{"compound": "AlCo3", "space_group": "P4/mmm", "method": "LDA", "remark": "doubtful", "mean Fermi velocity [10⁵ m/s]": 1.770}